First-principles data

| Formula | Space group | System | Theory | Remark | Result |
|---|---|---|---|---|---|
| third transition state in the aqueous cleavage of the Si-F bond of Si(OH)3-F by water | - | 6 further explicit waters, in pure water, associative path; at this point: Si-F breaks | B3LYP-D4/C-PCM | - | Si-F distance (bond to the leaving group) 2.307 Å; magnitude of the imaginary frequency 173 cm-1 |
| W(CO)6 adsorbed on bare hexagonal La2O3(0001) | - | coverage 0.83 per nm², intact | HSE06-D3//r2SCAN+rVV10 | not checked against measurements | adsorption energy (negative if bound) -1.45 eV |
| gaseous SbOCl2 | - | name: dichlorooxoantimony | binary-encounter-Bethe (BEB) theory on Hartree-Fock orbitals with an ωB97M-V threshold | this method missed its lab check | peak total electron-impact ionization cross section 11.0 Å² |
| splitting of CHCHCHCHCCH* into CHCHCH* + CHCCH* on the mixed hafnium/nitrogen-terminated HfN(100) surface | - | - | RPBE//rev-vdW-DF2 | - | activation barrier from the adsorbed reactant 1.31 eV |
| gas-phase dissociative ionization e⁻ + Ti(CH2tBu)Cl3 → Ti(CH2tBu)Cl2⁺ (rearranged) + Cl + 2 e⁻ | - | - | r2SCAN-D4//ωB97X-D3(BJ) | not checked against measurements | thermochemical threshold energy at 0 K 11.20 eV |
| bare monoclinic HfO2(-111) | - | F atom (in F4Ta; bonded to Ta, and to Hf of the surface; F-Ta 2.13 Å, F-surface Hf 2.08 Å) of reacted TaF5 (split into F4Ta (on Hf and O) and F (on Hf)), coverage 0.76 per nm² | r2SCAN ΔSCF on r2SCAN+rVV10 geometries | its lab check passed, but had no case like this; other products may be lower | core-level F 1s binding energy (from the vacuum level of the adsorbate-free surface, calibrated to one measured line) 690.34 eV |
| the reaction Mo(CH2CHCH2)Cp(CO)2(g) + 16/3 O3(g) → Mo(s) + 8 CO2(g) + 2 CO(g) + 5 H2(g) | - | - | ωB97M-V with measured sublimation enthalpies | this method missed its lab check | reaction enthalpy at 298 K -43.09 eV |
| HfZrO$_{4}$ | Pc, no. 7 | lanthanum substituting for hafnium paired with yttrium substituting for hafnium ($\mathrm{La_{Hf}}$–$\mathrm{Y_{Hf}}$), polar o-phase, (001) planes stacked Hf/Zr/Hf/Zr, q = -1, spin state S = 1/2, local symmetry ~C1 | HSE06 hybrid DFT | this charge is never the stable one | net spin on all the Hf atoms -0.01 electrons; net spin on all the La atoms 0.03 electrons; net spin on all the O atoms 0.99 electrons; net spin on all the Y atoms -0.01 electrons; net spin on all the Zr atoms -0.01 electrons |
| (100) surface of Si$_{0.5}$Ge$_{0.5}$ whose dimers each carry OH on silicon and H on germanium, on alternate sides of the row | - | etch step (*Ge)2(*GeH)Si(OH) + HF(g) + HF(g) → (*Ge)(*GeH)SiF(OH) + *GeH + HF(g) (HF breaking the Si-Ge back bond, with a second HF as the proton's relay), cleavage of the 2.39 Å bond of the Si initially coordinated by O at 1.66 Å and Ge at 2.39, 2.39 and 2.46 Å, cell area 1.22 nm² | r2SCAN+rVV10 | not checked against measurements; one random arrangement of the alloy | co-adsorption energy of both molecules before reaction (negative if bound) -1.43 eV; reaction energy (from the separated reactants to the separated products) -0.74 eV; reaction energy (from the separated reactants to the separated products, at the best site found) -0.90 eV; reaction energy (from the separated reactants to the adsorbed products, before desorption) -1.12 eV |
| α-Al2O3 | R-3c | Mn on Al's site, charge -1, spin 5/2, about C3 symmetry, nucleus: Mn with 6 O at 1.99 to 2.21 Å, part of the defect and with the most spin | PBEsol on HSE06 geometries | - | net spin on the atom (in its Voronoi cell) 4.439 electrons |
| amorphous In-Ga-Zn oxide (In:Ga:Zn = 3:1:1) | - | Ga atom (bonded to 5 O; 3.49 Å from the defect) at an O vacancy with one H 3.6 Å away (charge -1; as H on metal; the missing O was bonded to 2 In and 1 Zn; the metals nearest to the vacant site are In at 1.6 Å, In at 2.1 Å, In at 2.2 Å, Zn at 2.6 Å and Zn at 3.1 Å) | r2SCAN meta-GGA | not checked against measurements; a learned potential made the glass; it may ionize in a larger cell; metals trap two of the electrons, and in HSE06 such forms are almost never as stable as charge +1; without the cell's charged background, about 0.2 eV higher per unit of positive charge; with the core hole its sign may differ | initial-state Ga 1s binding-energy shift (relative to its element's mean in the defect-free film) 0.06 eV; initial-state Ga 1s binding-energy shift (relative to the same atom without the defect) 0.04 eV |
| Cl-terminated Si(100)-(2×1) (one Cl per dimer atom) | - | C atom (in C6H18AlN3; bonded to 3 H and N; C-N 1.44 Å; one of 4 alike) of reacted Al(NMe2)3 (turned into C6H18AlClN3 (with Cl from the slab, on Si)), at a coverage of 0.85/nm² | r2SCAN ΔSCF on r2SCAN+rVV10 geometries | not checked against measurements; other products may be lower | core-level C 1s binding-energy shift (relative to C bonded to 3 H and N in gaseous Al(NMe2)3) -1.10 eV; initial-state part of the C 1s shift (relative to C bonded to 3 H and N in gaseous Al(NMe2)3) 0.08 eV; final-state (screening) part of the C 1s shift (relative to C bonded to 3 H and N in gaseous Al(NMe2)3) -1.18 eV |
| hydrogen at an interstitial site near the junction of orthorhombic-phase HfO$_{2}$(100) and amorphous SiO$_{2}$ | - | distance to interface 1 = 6.4 Å, in a-SiO$_{2}$, CN(O) = 1 at q = +1, CN(Si) = 1 at q = -1 | r2SCAN meta-GGA | one site in one model; shallow levels aren't counted; its depth differs with its charge | stable charge with the Fermi level at the VBM of orthorhombic HfO2 1 e; stable charge with the Fermi level at the CBM of orthorhombic HfO2 -1 e |
| additional S atom in a-TiN | - | mean of the supercells, without zero-point correction | PBEsol on rescaled r2SCAN geometries | not checked against measurements; a site's energy may be too low, if the glass itself settled; a most stable site has a host atom moved to another place, and a lower one may have been missed; an unconverged hop may be higher; one hop may have a higher saddle; for H in metallic glasses such barriers are mostly above the measured ones; a learned potential made the glass | activation energy of diffusion 4.86 eV |
| gaseous HfCp(OH)3 | - | name: (cyclopentadienyl)trihydroxohafnium | binary-encounter-Bethe (BEB) theory on G0W0 levels//ωB97X-D3(BJ) | not checked against measurements | total electron-impact ionization cross section at 10 eV 0.261 Å²; total electron-impact ionization cross section at 12 eV 1.16 Å²; total electron-impact ionization cross section at 15 eV 3.62 Å²; total electron-impact ionization cross section at 20 eV 8.32 Å²; total electron-impact ionization cross section at 30 eV 15.1 Å²; total electron-impact ionization cross section at 50 eV 21.0 Å² |
| 4H-SiC(000-1), with one H on each top C atom, after adsorbing 2.0 H per nm² | - | 0.98 nm² cell | r2SCAN+rVV10 | a rebuilt layer, which a real surface needn't reach; on the hexagonally stacked one of this polytype's two terraces | mean Bader charge before the modification (surface Si bonded to 1 H of the added atoms) 2.91 e; mean Bader charge after the modification (surface Si bonded to 1 H of the added atoms) 2.85 e; mean length of the intact back bonds to C before the modification (surface Si bonded to 1 H of the added atoms) 1.873 Å; mean length of the intact back bonds to C after the modification (surface Si bonded to 1 H of the added atoms) 1.897 Å |
| bare GaN (10$\bar{1}$0) substrate | - | surface Ga atom (bonded to 3 N, and to N of the adsorbate; level with the adsorbate-free surface's top heavy atom; Ga-N 1.87 to 1.96 Å, Ga-adsorbate N 2.01 Å) beside intact adsorbed Ti(NMe2)4, at a coverage of 1.01/nm² | HSE06 ΔSCF on r2SCAN+rVV10 geometries | its lab check passed, but had no case like this; partly dissociated, with a bond stretched by over 18%; its calibration, in a metal, may not carry over | core-level Ga 2p3/2 binding energy (from the vacuum level of the adsorbate-free surface, calibrated to one measured line) 1121.48 eV |
| amorphous SiO$_{2}$ with 4.1 F/nm² | - | etch step (*O)SiF3 + F(g) → *O• + SiF4(g) (F• breaking the last Si-O back bond, from the Si side; once the site has reacted with 1 HF), starting geometry around one Si atom: Si-F bonds of 1.56, 1.56 and 1.57 Å, Si-O bond of 1.60 Å, in a cell of 1.45 nm² | transition-state theory on HSE06-D3(BJ)//r2SCAN+rVV10 with a CCSD(T) cluster correction | this method missed its lab check on barriers; one patch of a glass that a learned potential made; one site of one small amorphous model; semilocal DFT tends to lower or remove radicals' barriers; the surface is metastable, as it has a lower form | log10 of the rate of crossing the barrier in s⁻¹ (from the gas at 1 Torr, per free site, 25 °C) -0.4; log10 of the rate of crossing the barrier in s⁻¹ (from the gas at 1 Torr, per free site, 250 °C) 1.6; log10 of the rate of crossing the barrier in s⁻¹ (from the gas at 1 Torr, per free site, 600 °C) 2.7 |
| interstitial oxygen close to the interface between Al$_{2}$O$_{3}$ and GaN(0001) | - | 3.8 Å into the amorphous Al2O3 from interface 1, the Ga face, (0001), of GaN against Al2O3, bonded to 2 Al + 1 Ga at charge 0, bonded to 2 Al + 1 Ga at charge -2, Fermi level at the VBM of GaN, against O2 molecules | HSE06 hybrid DFT | one site in one model; the defect moves or rebonds away from this site; not checked against measurements | formation energy (charge 0) 0.64 eV; formation energy (charge -1) 1.96 eV |
| the reaction Ru(EtCp)(dmpd)* → Ru(cyclo[C(CH2CH3)CCHCHCH])(dmpd)* + H* on Ru(10-15) precovered with 1.2 dmpd per nm² | - | 1.69 nm² cell, dmpd: 2,4-dimethylpentadienyl | rev-vdW-DF2 | - | C-H distance in the transition state (breaking bond) 1.52 Å; magnitude of the transition state's imaginary frequency (rigid slab) 691 cm-1; net Bader charge on the adsorbate in the transition state -0.71 e; zero-point correction to the forward barrier -0.16 eV |
| zincblende GaAs | F$\bar{4}$3m, no. 216 | sulfur substituting for arsenic paired with a vacancy on the arsenic sublattice ($\mathrm{S_{As}}$–$\mathrm{V_{As}}$), spin-polarized, total moment 1 μB at charge state +1 and 0 μB at charge state 0 | HISS + one-dimensional multiphonon theory with HSE06 coupling | one charge is never the lowest (negative U); one vibration describes it poorly; from an extrapolated curve; such values missed their lab check badly, and real capture can be far faster | direct multiphonon capture cross-section at 300 K (hole capture at charge 0) 7.6e-15 cm² |
| β-Si3N4(0001) with 6.0 NH2 and 6.0 NH per nm² | - | band of the rock of NH2 bonded to Si (5 modes per cell) at the reacting site before the step Ru(dmbd)(CO)3 → Ru(dmbd)(CO)2* + CO (dmbd = 2,3-dimethylbutadiene), 1.5 nm² cell | DFT (PBEsol) | not checked against measurements | infrared intensity (per cell, field normal to the surface) 4.0 km/mol |
| Cl substituting for Al at the coincidence interface of NiAl(110) with two sheets of graphene | - | 1 solute per 1.04 nm², 9:20 surface-cell coincidence, twist 30°, graphene strain 0.8% and -1.2% | RPBE+D4 | the same calculation in r2SCAN missed its lab check; an idealized interface, with no sites tried inside the graphene | Rice-Wang change in the work of separation per solute atom (negative if embrittling) (solute on the NiAl fracture surface) -0.41 eV |
| C | Fd$\bar{3}$m, no. 227 | C-site Al impurity at the 30-degree Shockley partial dislocation, Burgers vector 1/6⟨112⟩, line along ⟨110⟩, glide plane (111), core structure: glide set, with its core atoms paired along the line, one defect per 10.1 Å of line | HSE06 on r2SCAN geometries | the same calculation in r2SCAN missed its lab check in Si | binding energy to the dislocation (positive if they attract, charge -1) 2.38 eV; binding energy to the dislocation (positive if they attract, charge +1) 3.18 eV; binding energy to the dislocation (positive if they attract, charge 0) 2.75 eV |